Computed values

Task: estimate the scalar-relativistic r2SCAN result for an isolated neutral Cr–Pd atom pair (energetically most favorable electronic state identified).
Answer: HOMO eigenvalue at an interatomic distance of 0.25 Å -1.32 eV, HOMO eigenvalue at an interatomic distance of 0.3 Å -4.12 eV, HOMO eigenvalue at an interatomic distance of 0.35 Å -3.73 eV, HOMO eigenvalue at an interatomic distance of 0.4 Å -3.79 eV, HOMO eigenvalue at an interatomic distance of 0.45 Å -4.12 eV and HOMO eigenvalue at an interatomic distance of 0.5 Å -3.79 eV

Task: estimate the binary-encounter-Bethe (BEB) theory on Hartree-Fock orbitals with an ωB97M-V threshold result for gaseous ReO3Cl (name: chlorotrioxorhenium) (remark: not checked against measurements; Hartree-Fock's electronic state may differ from DFT's).
Answer: ⟨σ_ion v⟩ for Maxwellian electrons at kT_e = 2 eV 6.5e-17 m³/s, ⟨σ_ion v⟩ for Maxwellian electrons at kT_e = 3 eV 8.2e-16 m³/s, ⟨σ_ion v⟩ for Maxwellian electrons at kT_e = 5 eV 7.5e-15 m³/s and ⟨σ_ion v⟩ for Maxwellian electrons at kT_e = 10 eV 5.1e-14 m³/s

Q: What does HSE06 give for C14 ScRu2 (remark: not checked against measurements; this method has a lower state, which isn't used)?
A: The G/A (ballistic) across (0001) is 0.879 ×10¹⁵ S/m², the G/A (ballistic) across (10-10) is 0.516 ×10¹⁵ S/m², the G/A (ballistic) across (11-20) is 0.533 ×10¹⁵ S/m², the G/A (ballistic) across (10-11) is 0.647 ×10¹⁵ S/m² and the ballistic conductance per area, mean over all planes is 0.681 ×10¹⁵ S/m².

Q: What does r2SCAN ΔSCF on r2SCAN+rVV10 geometries give for a surface O atom (bonded to 3 La, and to Mo of the adsorbate; 0.1 Å below the adsorbate-free surface's top heavy atom) beside the adsorbed product of the step MoO2Cl2 → MoO2Cl* + Cl* on hexagonal La2O3 with a bare (0001) surface (adsorbed at a surface density of 0.83 × 10¹⁴ per cm²) (remark: its lab check passed, but had no case like this; the substrate's O line converged slowly; the product may have lower forms)?
A: The O 1s core-level shift excluding final-state screening, relative to the same line of the substrate is 0.22 eV.

Q: What does rev-vdW-DF2 give for the reaction Rh(CH3CH(CH2)CH3)F* → Rh(CH3CH(CH2)CH3)* + F* on Al/Rh-terminated RhAl(110) (remark: this method puts whole depositions too far uphill)?
A: The reaction energy at infinite separation of the adsorbed species is -0.33 eV.

Task: estimate the PBEsol ΔSCF on r2SCAN+rVV10 geometries result for a surface O atom (bonded to Si, and to Si of the adsorbate; 0.1 Å above the adsorbate-free surface's top heavy atom) beside the adsorbed product of the step O-SiH(NMe2)2* + H → O-Si(NMe2)2* + H2 (earlier: SiH(NMe2)3 binds at O-H and loses NMe2 as HNMe2) on α-cristobalite SiO2(101) with 4.9 single silanols per nm² (coverage 0.61 per nm²) (remark: its lab check passed, but had no case like this; the product may have lower forms).
Answer: oxygen 1s ionisation energy referred to the adsorbate-free surface's vacuum level after calibration against a single measured line 537.65 eV and O 1s relative binding energy (substrate line set to zero) -0.29 eV

Q: What does rev-vdW-DF2 give for WOF2 adsorbed on Si-terminated t-WSi2(112) (remark: this method missed its lab check on binding energies; some starts fell apart, so it may be short-lived)?
A: The adsorption free energy in the harmonic approximation at 200 °C and 10 Pa is -2.04 eV, the adsorption free energy in the harmonic approximation at 300 °C and 10 Pa is -1.75 eV and the adsorption free energy in the harmonic approximation at 400 °C and 10 Pa is -1.47 eV.

Task: estimate the HSE06 on r2SCAN geometries result for the 24 In atoms in amorphous InGaZnO4 (cooled at 270 K/ps) (defect-free, quenched sample 7) (remark: such values missed their lab check, which had only other elements; a learned potential made the glass).
Answer: overall mean magnitude of the ¹¹⁵In NMR quadrupolar coupling C_Q 217 MHz, magnitude of the ¹¹⁵In quadrupole coupling constant C_Q averaged over the 9 atoms with 5 O nearest neighbors 242 MHz and magnitude of the ¹¹⁵In quadrupole coupling constant C_Q averaged over the 13 atoms with 6 O nearest neighbors 201 MHz

Task: estimate the PBE0-D3(BJ)//ωB97X-D3(BJ) result for the gas-phase ion-pair formation e⁻ + CdBr → Cd⁺ + Br⁻ + e⁻ (remark: not checked against measurements).
Answer: thermodynamic energy threshold E_thr at 0 K 7.11 eV

Task: estimate the r2SCAN-D4/SMD//B3LYP-D4 with no outer waters result for the aqueous conversion of [Cu(C3H2O4)2(H2O)]²⁻ (square pyramidal, doublet, ligand bound by 4 carboxyl O) to [Cu(C3H2O4)2(H2O)2]²⁻ (square pyramidal, doublet, ligand bound by 3 carboxyl O) (balanced by liquid water; ligand, in any protonation state: malonate) (remark: not checked against measurements).
Answer: standard Gibbs energy difference (products − reactants) at 25 °C 19.8 kJ mol⁻¹

Task: estimate the r2SCAN+rVV10//rev-vdW-DF2 result for cyclo[CH(SiH2)CHCHCHCH](ads) on TiSi(210) (Si-terminated, axis convention b < c < a) (remark: the same calculation in rev-vdW-DF2 missed its lab check).
Answer: E_f [SiH4(g)/CH4(g)/H2(g) reference] 5.22 eV

Q: What does r2SCAN+rVV10 give for a short-circuited Cu(001)/wurtzite AlN(0001)/Cu(001) capacitor (idealized single-domain stack with sharp interfaces, film of 8 cation planes, its in-plane lattice imposed on cubic close-packed Cu) (remark: not checked against measurements)?
A: The mean bulk cation–anion polar displacement along the out-of-plane direction is 0.59 Å.

Task: estimate the LDA result for antipolar Pbca ZrO2 co-doped with 3.12% La and 3.12% Al on the cation sublattice and charge-compensated by 1.56% vacancies on the O sublattice (fully relaxed Zr30LaAlO63 supercell, one special quasi-random structure) (remark: not checked against measurements).
Answer: calculated energy gap (counting any defect levels) 3.6 eV

Q: What does PBEsol ΔSCF on r2SCAN+rVV10 geometries give for a surface Si atom (bonded to 2 Si and 3 Ti, and to O of the adsorbate; level with the adsorbate-free surface's top heavy atom) beside intact adsorbed acetone on clean (001) face of TiSi2 in the C54 structure (adsorbed at a surface density of 0.64 × 10¹⁴ per cm²) (remark: its lab check passed, but had no case like this; the thin slab distorts; the surface is metastable, as it has a lower form)?
A: The Si 2p3/2 binding energy (referenced to the Fermi level, calibrated to one measured line) is 99.93 eV and the Si 2p3/2 relative binding energy (substrate line set to zero) is 0.77 eV.

Task: estimate the r2SCAN+rVV10 result for the reaction Ti-O + HF → Ti-F + H-O of one molecule with one Ti-O bond in TiO2 in non-crystalline form (for one 1.79 Å Ti–O bond selected for low product energy, attacked Ti coordinated by 5 O, leaving O by 2 Ti, Ti–O–Ti angle 138°) (remark: this method missed its lab check on reaction energies; a learned potential made the glass; other bonds change too; the search is unsure in glasses with a metal; the attacked bond doesn't fully break).
Answer: change in Gibbs free energy on reaction at 1 bar per gaseous species and 25 °C -0.82 eV, change in Gibbs free energy on reaction at 1 bar per gaseous species and 400 °C -0.25 eV and change in Gibbs free energy on reaction at 1 bar per gaseous species and 900 °C 0.48 eV

Q: What does HSE06 on r2SCAN geometries give for a Ga atom (bonded to 4 O; 2.75 Å from the defect) at an O vacancy holding two H (charge +2; as one H on metal and a hydroxyl; the missing O was bonded to 3 Ga; nearest metals Ga at 1.8 Å, Ga at 1.8 Å, Ga at 2.6 Å, Ga at 3.1 Å and Ga at 3.5 Å) in am-Ga2O3 (remark: such values missed their lab check; a learned potential made the glass)?
A: The ⁷¹Ga C_Q is -34.1 MHz.